We ran r2SCAN+rVV10 on ZrW2O8 (P-3m1) and found that its monolayer EA is 5.19 eV, its geometric thickness of one layer (without vdW radii) is 6.94 Å, its monolayer strain on release from the crystal is -0.7 %, its repeat distance per layer in the bulk is 5.42 Å and its closest atomic contact between neighboring layers is 3.09 Å.